{"compound": "Zn3BeSeTe3", "space_group": "Amm2", "method": "r2SCAN", "formation energy from the elements [eV per atom]": -0.60}
{"compound": "AuPt3Ru2V2", "space_group": "Fmmm", "method": "LDA", "remark": "doubtful: it includes the strain energy of another functional's geometry", "formation energy from the elements [eV per atom]": -0.22}
{"compound": "ThSrF6", "space_group": "R-3", "method": "SG4", "formation energy from the elements [eV per atom]": -3.93}
{"compound": "Al7AgLa2", "space_group": "P4mm", "method": "r²SCAN+rVV10", "formation energy from the elements [eV per atom]": -0.43}